nickel monoaluminide [Pm3̄m], unsupported (110) film with a thickness of 0.81 nm, made, 4 ML, T = 300 K, I ∥ [001], atomic-sphere projection by r2SCAN -> share of the ballistic conductance (layer 1 from the top, Al/Ni) 26.1 %, share of the ballistic conductance (layer 2 from the top, Al/Ni) 23.9 %
columbium [Im3̄m], unsupported (111) film with a thickness of 0.67 nm, made, 7 ML, T = 300 K, I ∥ [101̄], atomic-sphere projection by r2SCAN (remark: magnetic here, unlike the bulk, perhaps spuriously; functionals differ widely on its moments) -> share of the ballistic conductance (layer 1 from the top) 18.8 %, share of the ballistic conductance (layer 2 from the top) 17.7 %, share of the ballistic conductance (layer 3 from the top) 9.5 %, share of the ballistic conductance (layer 4 from the top) 8.2 %
CoSi2 [Fm-3m], free-standing 0.61 nm thick (111) film, 6 atomic layers, both faces Si-terminated and cut 0.77 Å above the next Co layer, with 8.2 N atoms/nm² adsorbed in an ordered layer on the top face, 300 K, current along [10-1], by projection on atomic spheres by r2SCAN (remark: the adsorbed layer is unstable against desorbing as molecules) -> share of the ballistic conductance (on the adsorbed N) 8.7 %, share of the ballistic conductance (layer 1 from the top, Si) 5.1 %, share of the ballistic conductance (layer 2 from the top, Co) 28.9 %, share of the ballistic conductance (layer 3 from the top, Si) 4.0 %, share of the ballistic conductance (layer 4 from the top, Si) 4.4 %, share of the ballistic conductance (layer 5 from the top, Co) 42.1 %
cobalt monoaluminide [Pm3̄m], unsupported (111) film with a thickness of 3.02 nm, made, 37 atomic layers, Al-terminated on both sides, T = 300 K, transport along [101̄], projected onto atomic spheres by PBEsol -> share of the ballistic conductance (layer 7 from the top, Al) 0.2 %, share of the ballistic conductance (layer 8 from the top, Co) 4.3 %, share of the ballistic conductance (layer 9 from the top, Al) 0.2 %, share of the ballistic conductance (layer 10 from the top, Co) 4.1 %, share of the ballistic conductance (layer 11 from the top, Al) 0.2 %, share of the ballistic conductance (layer 12 from the top, Co) 4.4 %